Computed values

Formula	Symmetry	Method	Formation energy per atom [eV per atom]
trigonal AgGaSSe	#156	PBE+D3(BJ)	-0.10